First-principles data

PBEsol predicts that Al1 As3 B2 In1 P1 (space group Cm) has a heat of formation of 0.1 eV atom⁻¹.
PET-MAD-S 1.6+D3(BJ) (machine-learned potential) predicts that SrMgZn2H4F4 (space group Cmmm) has a maximum phonon frequency at Γ (simulation cell) of 1796 1/cm.
r²SCAN predicts that NaLiAu2F8 (space group C2/m) has a mean nearest-neighbour (NN) distance of lithium for a coordination number of 6 of 2.140 Å and a mean nearest-neighbour (NN) distance of sodium for a coordination number of 6 of 2.274 Å.
PBEsol gives Ba1 Ni1 P2 V1 (space group I-4m2) (+1.6% (110) biaxial strain) a D(E) averaged from about 0.2 eV below to about 0.2 eV above E_F of 0.455 states/eV per atom, a spin polarisation near the Fermi level of 51.31 %, a highest spin magnetic moment among all atomic sites of 0.883 μB, an elastic strain energy of 4.773 meV atom⁻¹ and an average in-plane normal stress (+ tensile, − compressive) of 2.476 GPa.